DFT results

Within DFT (PBEsol), gamma′-AlPt$_3$ is found to have a volume of 15 Å³ per atom.
Pb$_3$SeTe$_2$ (P$\bar{6}$m2) (on the lattice of Ca3SeTe2) was studied in rev-vdW-DF2, where its shear modulus (Hill average) equals 22.62 GPa, its Young's modulus (Hill average) equals 61.17 GPa, its elastic constant C11 equals 81.36 GPa, its elastic constant C12 equals 58.37 GPa and its elastic constant C13 equals 59.91 GPa.